Calculated properties

* bixbyite In2O3 (space group Ia-3, #206), complex of a substitutional F impurity at the O site and an interstitial F atom, charge +1, spin 1/2, about C1 symmetry, nucleus: In with 5 O at 2.10 to 2.23 Å and 1 F at 2.16 Å, 2.23 Å from the atom with the most spin: r2SCAN on HSE06 geometries quadrupolar coupling constant CQ of ¹¹⁵In 230 MHz, local spin population from Voronoi analysis 0.001 electrons